Calculated properties

Hg₃BeTe₄ (#160) by DFT (r2SCAN) → atomic volume 32.3 Å³ per atom